Computed values

Crystal; Space group; System; experiment; Theory; Remark; Result
dhcp Pd; -; under uniaxial strain of +0.8% in the [11-20] direction; -; GFN1-xTB (tight binding); without LO-TO splitting; highest-frequency Γ mode without LO–TO splitting 190 cm-1
AlCuNi; Cmcm; -; -; PBEsol+SOC; -; average DOS within approximately ±0.2 eV of the Fermi level 0.289 states/eV per atom
In5As4Sb; R3m; -; -; r2SCAN meta-GGA; -; "crystal density 5.543 g/cm3; mean distance to the closest neighbouring atom 2.660 Å; a 4.385 Å; cell parameter along the c axis 53.73 Å; ⟨d_NN⟩ (In site, 4-fold coordination) 2.687 Å"
Sn2TiO4; P-3m1; -; -; MACE-MPA-0 (machine-learned potential); without LO-TO splitting; highest-frequency Γ mode without LO–TO splitting 692 cm-1
AlInCuZr; Pmmm; -; -; HSE06 hybrid DFT; -; computed electronic band gap 0.0 eV
Fe2YMg2; I4/mmm; -; -; LAK; -; net magnetization 0.9 μB/atom
Cu4ZrLi; F-43m; shear strain of +1.5% between the [110] and [001] directions; -; MS-PBEl; -; average DOS within approximately ±0.2 eV of the Fermi level 0.567 states/eV per atom
BiYO2Se; Cmcm; -; -; DFT (PBEsol); -; electron effective mass m* 0.55 m₀
ordered Sn0.25Si0.25Ge0.5; R3m; -; -; DFT (PBEsol); -; volume 25 Å^3/atom
AlBP2; P3m1; under uniaxial strain of +1.5% in the [1-100] direction; -; PET-OMAD-S (machine-learned potential); -; volume 16 Å^3/atom
delafossite YCuO2; R-3m; -2% biaxial strain in the (11-20) plane; -; DFT (PBEsol); without LO-TO splitting; highest-frequency Γ mode without LO–TO splitting 707 cm-1
MoLi2NaF6; R-3; under uniaxial strain of +1.5% in the [0001] direction; -; r2SCAN meta-GGA; -; "largest on-site spin moment 1.996 μB; energy difference ΔE with respect to the unstrained lattice 0.694 meV/atom; uniaxial normal stress (compression negative) 1.247 GPa"
Ga3InS2Se4; Cm; -; -; HISS; -; computed electronic band gap 2.8 eV
BiY2O2; I4/mmm; -1.2% equibiaxial strain in (100); unstrained BiY2O2 (I4/mmm): band gap 0 eV (a metal, no gap); HSE06 hybrid DFT; -; computed electronic band gap 0.0 eV
Cd5Se3Te2; R3m; +1.5% uniaxial strain along [0001]; -; HSE06 hybrid DFT; -; minimum optical phonon frequency ω_min at the Γ point (imaginary modes negative) 22.92 cm-1
AlAgRu4Mo2; R-3m; -; -; MACE-MPA-0 (machine-learned potential); -; "elastic tensor component C44 61.05 GPa; Poisson's ratio (Voigt–Reuss–Hill average) 0.383; v_L (polycrystal) 5.813 km s⁻¹; polycrystalline shear wave velocity 2.532 km s⁻¹; θ_D from the mean sound velocity 347.6 K"
FeMn3Lu2; R-3m; -; -; SevenNet-0 (machine-learned potential); -; minimum optical phonon frequency ω_min at the Γ point (imaginary modes negative) 31.60 cm-1
ZrTaSi; I4/mmm; +3% shear strain between [001] and [100]; -; HSE12; -; "average DOS within approximately ±0.2 eV of the Fermi level 0.300 states/eV per atom; energy difference ΔE with respect to the unstrained lattice 5.208 meV/atom; tangential stress 3.082 GPa"
ZnCuTi; P4mm; at the lattice parameters of TiRhZn; -; SOGGA; -; "average DOS within approximately ±0.2 eV of the Fermi level 0.844 states/eV per atom; spin polarization near the Fermi level 3.42 %; largest on-site spin moment 0.448 μB"
MoNb3; Immm; -; -; HSE03; -; minimum optical phonon frequency ω_min at the Γ point (imaginary modes negative) 169.7 cm-1
ordered W0.75Mo0.25N; P3m1; -; -; DFT (PBEsol); -; minimum optical phonon frequency ω_min at the Γ point (imaginary modes negative) 47.85 cm-1
InAgCsFrCl6; F-43m; -; -; r2SCAN meta-GGA; -; "max. Γ phonon freq. (computed cell) 278.6 cm-1; mixing energy relative to Fr2AgInCl6 and Cs2AgInCl6 in the Fm-3m structure 0.235 meV/atom"
WZr5; C2/m; -; -; PET-MAD-S 1.6 (machine-learned potential); without LO-TO splitting; highest-frequency Γ mode without LO–TO splitting 198 cm-1
Zn2ScSbS6; R3; -; -; r2SCAN+rVV10; doubtful; electron effective mass m* 0.68 m₀
Y3Ca; Pmm2; -; -; SCAN; -; volume 35 Å^3/atom
InTl3Fr2Cl6; Amm2; -; -; r2SCAN+SOC; doubtful: the cell and its end members may not have kept one structure; mixing energy relative to FrTl2Cl3 and FrIn2Cl3 in the I4/mmm structure -6.467 meV/atom
In2YSi2; I4/mmm; -; -; r2SCAN meta-GGA; -; computed electronic band gap 0.0 eV
Au2SrTe2; P-3m1; -; -; r2SCAN+D3(BJ); -; formation energy -0.8 eV/atom
Pb3S2Se; Immm; -; -; HSE06 hybrid DFT; -; computed electronic band gap 0.7 eV
ZrBaO3; P6_3/mmc; -; ZrBaO3 (Pm-3m): formation enthalpy -1779.5 kJ/mol (298 K); MACE-MPA-0 (machine-learned potential); -; formation energy -3.3 eV/atom
CuBaP; P6_3/mmc; -; -; PET-OMAD-S (machine-learned potential); -; volume 23 Å^3/atom
ordered HgSe0.6Te0.4; R3m; -; -; PET-OMAD-S (machine-learned potential); without LO-TO splitting; highest-frequency Γ mode without LO–TO splitting 171 cm-1